Computed values

| formula | symmetry | system | method | remark | result |
|---|---|---|---|---|---|
| amorphous In-Ga-Zn-O (In:Ga:Zn = 1:3:6) | - | Zn atom (bonded to 3 O and 1 H; to 4 O without the defect; 1.68 Å from the defect) at an O vacancy holding one H (charge +1; as H on metal; the missing O was bonded to 4 Zn; nearest metals Zn at 2.0 Å, Zn at 2.0 Å, Zn at 2.9 Å, Zn at 2.9 Å and Zn at 3.3 Å) | LAK on r2SCAN geometries | such values missed their lab check; a learned potential made the glass | C_Q(⁶⁷Zn) 19.9 MHz |
| wurtzite GaN | No. 186 | (F_i–S_N) defect complex, charge 0, Cs symmetry, local vibrational mode: the 3rd highest of 7, mostly of atoms other than the defect's F, in a phonon gap | RPBE at r2SCAN's lattice | its lab check passed, but had no case like this | harmonic wavenumber ν̃ 511 cm^-1 |
| reaction Ni(dmap)2* → Ni(CH3N(CH3)CH2C(CH3)O)(dmap)* + H* on Al/Ni-terminated NiAl(110) precovered with 2.4 CH3 per nm² | - | 1.64 nm² cell, dmap: 1-dimethylamino-2-propoxide | harmonic transition-state theory on RPBE//rev-vdW-DF2 | may be too fast, as any rise to the separated fragments isn't counted; the reactant is unbound in this method, so this means little | log10 of the rate constant of the forward reaction in s⁻¹ at 200 °C -2.7; log10 of the rate constant of the forward reaction in s⁻¹ at 300 °C 0.0; log10 of the rate constant of the forward reaction in s⁻¹ at 400 °C 2.0 |
| B2Hf | No. 191 | Li diffusion via vacancies, on Hf's site, paired with a vacancy of Hf | DFT (r2SCAN) | not checked against measurements; activation energies built on it missed their lab check | activation energy for migration within the (001) plane 4.92 eV; upper bound on the 3D migration barrier 8.91 eV; highest saddle-point energy for solute jumps, relative to the most stable solute–vacancy pair 1.48 eV |
| the aqueous cleavage of the Si-Si bond of Si(NH2)3-SiH3 (a cluster model of silicon-rich nitride) by water | - | 3 further explicit waters, in pure water, associative path | ωB97M-V/SMD//B3LYP-D4 | this method missed its lab check | relative electronic energy of the product complex (separated reactants set to zero) -178.1 kJ mol⁻¹ |
| Si2N2O | Cmc21 | Al on Si's site next to O on N's site, charge +1, spin 1/2, about C1 symmetry, nucleus: Si with 1 O at 1.61 Å and 3 N at 1.70 to 1.78 Å, 1.78 Å from the atom with the most spin | DD-PBE0 on HSE06 geometries | the isotropic part lacks core polarization | isotropic HFCC of ²⁹Si 25.9 MHz; ²⁹Si anisotropic hyperfine parameter b (with A∥ = a + 2b) 0.29 MHz |
| clean GaP(001)-2×4 with mixed dimers | - | reaction H2O(g) → OH* + H* (dissociative adsorption; OH goes to the Ga atom and H to the P atom) at the two atoms of one dimer (bare Ga and bare P), 2.36 nm² cell | transition-state theory on rev-vdW-DF2//r2SCAN+rVV10 | r2SCAN+rVV10 missed its lab check on barriers | decadic logarithm of the rate of passage over the barrier (s⁻¹ per empty site) starting from gas at 1 Torr and 400 °C 1.5; decadic logarithm of the rate of passage over the barrier (s⁻¹ per empty site) starting from gas at 1 Torr and 550 °C 1.8; decadic logarithm of the rate of passage over the barrier (s⁻¹ per empty site) starting from gas at 1 Torr and 700 °C 2.0; log_10 k(400 °C) for barrier crossing by the adsorbed reactant (k in s⁻¹) 7.9; log_10 k(550 °C) for barrier crossing by the adsorbed reactant (k in s⁻¹) 8.6; log_10 k(700 °C) for barrier crossing by the adsorbed reactant (k in s⁻¹) 9.1 |
| (111)-oriented germanium in which every top surface atom carries one H atom | - | etch step (*Ge)GeHCl2 → *GeCl + GeHCl(g) (GeHCl leaving), 1.25 nm² cell | HSE06-D3(BJ)//r2SCAN+rVV10 with a ωB97M-V cluster correction | not checked against measurements | ΔEr with products still adsorbed 1.11 eV |
| (001)-oriented polar orthorhombic Hf0.5Zr0.5O2 (space group Pca2_1) between short-circuited oxygen-terminated RuO2(100) electrodes | - | 8 cation planes thick, ordered alloy, rutile RuO2 strained to fit the film, abrupt single-domain model, polarization counted from cubic fluorite, with 1/2 N added for each outermost cation at its top interface, polarized away from the top interface | r2SCAN+rVV10 | not checked against measurements | zero-field Pz of the mid-film structure (cubic fluorite reference) 38.8 μC/cm2; out-of-plane strain at the film center relative to bulk with the same in-plane lattice parameters 0.4 %; average out-of-plane polar cation–anion displacement in the bulk 0.29 Å |
| 4H-CSi | No. 186 | (O_i–Si_C) defect complex, on the hexagonal site of C, net spin 0 μB at charge +2 and 1 μB at charge +1, in a metastable form at charge +1 | HISS | one charge is never the lowest (negative U); this method missed its lab check | E(+1/+2) - E_VBM 2.00 eV; E_CBM - E(+1/+2) 1.68 eV |
| amorphous InZnO_x (In/Zn = 1/5) | - | Zn atom (with a share of the trapped electrons; neighbours O at 1.97, 1.98 and 2.09 Å; nearest metal Zn at 2.59 Å; 1.48 Å from the defect) at an O vacancy with one H 2.3 Å away (charge -1; as H on metal; the missing O was bonded to 1 In and 4 Zn; the metals nearest to the vacant site are Zn at 1.5 Å, Zn at 1.7 Å, Zn at 2.0 Å, Zn at 2.4 Å and In at 2.4 Å) | r2SCAN ΔSCF | not checked against measurements; a learned potential made the glass; it may ionize in a larger cell; metals trap two of the electrons, and in HSE06 such forms are almost never as stable as charge +1; without the cell's charged background, about 0.2 eV higher per unit of positive charge | core-electron binding energy shift ΔCEBE of Zn 2p from the Zn mean in the defect-free film 0.23 eV |
| baddeleyite (O2Zr) | - | Cd_Zr, charge -1, spin 1/2, about C1 symmetry, nucleus: Zr with 7 O at 2.06 to 2.29 Å, 2.15 Å from the atom with the most spin | hybrid DFT (HSE06) | this charge is never the stable one; the isotropic part is numerically unsure by about 3 MHz; the isotropic part lacks core polarization | ⁹¹Zr hyperfine interaction tensor eigenvalue closest to zero 9.37 MHz; A(⁹¹Zr) principal value (middle in magnitude) 10.1 MHz; ⁹¹Zr principal hyperfine coupling constant of largest magnitude 11.6 MHz |
| (Al, F) co-substituted perovskite BaZrO3 (1 Al on Zr sites and 1 F on O sites per 8 formula units) | - | lowest arrangement found, stress-free, space group P4, pseudocubic axes a ≤ b ≤ c | DFT (PBEsol) | the same calculation in PBEsol on the r2SCAN+rVV10 structure missed its lab check; its symmetry isn't settled | optical relative permittivity parallel to a 4.78; high-frequency dielectric constant along b 4.78; high-frequency relative permittivity parallel to the c axis 4.77 |
| the second transition state in the aqueous cleavage of the Si-O bond of Si(NH2)3-OSiH3 (a cluster model of silicon oxynitride) by F⁻ with NH4⁺ | - | 3 further explicit waters, etchant at 1 mol/L, its parts already together, associative path; at this point: H transfer | ωB97M-V/SMD//B3LYP-D4 | - | Wiberg bond index of the Si–O bond to the leaving group 0.56; central Si atomic charge (IAO) 1.77 e; q_IAO(leaving O) -1.02 e |
| amorphous InGaO_x (In/Ga = 1/5) | - | In atom (bonded to 5 O; 3.56 Å from the defect) at an O vacancy (charge 0; the missing O was bonded to 1 In and 2 Ga; nearest metals Ga at 1.5 Å, In at 1.8 Å, Ga at 2.3 Å, Ga at 3.2 Å and Ga at 3.4 Å) | LAK on r2SCAN geometries | such values missed their lab check, which had only other elements; a learned potential made the glass | ¹¹⁵In C_Q 134 MHz |
| CNTi2 | No. 141 | In_N, an ordered alloy | DFT (r2SCAN) | - | QTAIM atomic charge q(In) -0.30 e; local magnetic moment on In 0 Bohr magnetons; relaxation volume ΔV_rel 19.3 Å³; shortest In-Ti interatomic distance 2.43 Å; shortest In-C interatomic distance 3.03 Å; shortest In-N interatomic distance 3.06 Å |